Simulation summary

anatase TiO2 (I41/amd) with H on 3.12% of the O sites (1.8×10²¹ cm⁻³), periodic array of neutral dopants, at the undoped r2SCAN lattice, no spin-orbit coupling; HSE06 on r2SCAN geometries (remark: not checked against measurements); number of free electrons per dopant: 1; calculated band gap of the undoped host: 3.605 eV
Zn2SnO4 (P4122) doped with Mo on 3.12% of the Zn sites (7.7×10²⁰ cm⁻³), ordered array of neutral impurities, 6 nearest-neighbor O, pure host's r2SCAN lattice, spin-orbit coupling neglected; LAK on r2SCAN geometries (remark: not checked against measurements; one dopant per cell can't show mixed charge states); number of free electrons per dopant: 1
heavily sulfur-doped GaP (F-43m, 1.5×10²¹ dopant atoms/cm³ on 6.25% of the phosphorus sites), neutral dopants in a periodic supercell, undoped r2SCAN lattice parameters, without SOC; HSE06 on r2SCAN geometries (remark: not checked against measurements); number of free electrons per dopant: 1; calculated band gap of the undoped host: 2.263 eV
crystalline InGaZnO4 (R3m) containing 4.9×10²⁰ cm⁻³ of substitutional F on 1% of the O positions, Ga and Zn in separate layers, periodic neutral dopants, site beside 1 Ga and 3 Zn, undoped r2SCAN lattice, site symmetry 3m, no SOC; r2SCAN (remark: not checked against measurements; another form is close in energy, and other methods may prefer it); number of free electrons per dopant: 1